DFT results

monoclinic Ag2Ti4O9 (C2/m), F at the O position, atomic position 4i: 0.48, 0, 0.14; r2SCAN with HSE06 band edges (remark: further charges may be stable); zero phonon line (hole capture at charge 0): 2.60 eV; relaxation energy (hole capture at charge 0): 0.68 eV; mean phonon energy (hole capture at charge 0): 84 meV; lower bound on the Huang Rhys factor (hole capture at charge 0): 8.1; classical barrier to nonradiative capture (hole capture at charge 0): 1.34 eV; emission peak if radiative (hole capture at charge 0): 1.92 eV
monoclinic Bi2Ti2O7 (C2/m), Pb at the Bi position; hybrid DFT (HSE06); transition level above valence band (+1/-1): 1.13 eV; transition level below conduction band (+1/-1): 2.72 eV
tetragonal Zr5Al3 (I4/mcm), (100)-oriented surface, outermost layer Zr, subsurface Al; DFT (r2SCAN); work function: 3.83 eV; vs experiment: Zr5Al3 (phase not stated): work function 3 eV (1550 K, approximate)
WMo3 (R-3m), (10-11) surface, ending in 2 Mo over WMo; DFT (r2SCAN); work function: 4.08 eV